Computed values

downeyite (selenious anhydride), n-type conduction | r2SCAN+SOC | thermoelectric power (TEP) at 900 K with doping of 1e+18 per cubic centimetre -754 uV/K | thermoelectric power (TEP) at 900 K with doping of 1e+19 per cubic centimetre -556 uV/K | thermoelectric power (TEP) at 900 K with doping of 1e+20 per cubic centimetre -359 uV/K | thermoelectric power (TEP) at 900 K with doping of 1e+21 per cubic centimetre -180 uV/K
HfGe<sub>2</sub>O<sub>6</sub> in C2/c, hole transport | HSE06+SOC | thermoelectric power (TEP) at 900 K with doping of 1e+18 per cubic centimetre 835 uV/K | thermoelectric power (TEP) at 900 K with doping of 1e+19 per cubic centimetre 636 uV/K | thermoelectric power (TEP) at 900 K with doping of 1e+20 per cubic centimetre 438 uV/K | thermoelectric power (TEP) at 900 K with doping of 1e+21 per cubic centimetre 243 uV/K
Ca<sub>2</sub>(BO<sub>3</sub>)Cl in P2<sub>1</sub>/c, hole transport | HSE06+SOC (remark: The holes are so heavy that they may hop rather than move in bands, which the calculation assumes) | thermoelectric power (TEP) at 900 K with doping of 1e+18 per cubic centimetre 802 uV/K | thermoelectric power (TEP) at 900 K with doping of 1e+19 per cubic centimetre 603 uV/K | thermoelectric power (TEP) at 900 K with doping of 1e+20 per cubic centimetre 405 uV/K | thermoelectric power (TEP) at 900 K with doping of 1e+21 per cubic centimetre 204 uV/K
sinhalite (MgAlBO<sub>4</sub>), hole transport | HSE06+SOC | thermoelectric power (TEP) at 900 K with doping of 1e+18 per cubic centimetre 835 uV/K | thermoelectric power (TEP) at 900 K with doping of 1e+19 per cubic centimetre 637 uV/K | thermoelectric power (TEP) at 900 K with doping of 1e+20 per cubic centimetre 438 uV/K | thermoelectric power (TEP) at 900 K with doping of 1e+21 per cubic centimetre 242 uV/K